DFT results

Formula	Case	Theory	Remark	EA [eV]
MoSeTe	isolated sheet, biaxial strain ε_∥ = +2.4%	DFT-r2SCAN	-	4.3
CaH2O2	sheet	revPBE+D3(BJ)	-	1.1
GeSe	isolated sheet, biaxial strain ε_∥ = -2%	DFT-PBEsol	-	3.4
MoSSe	sheet, +0.75% uniaxial strain in its plane, at right angles to a shortest lattice vector	DFT-PBEsol	doubtful	4.4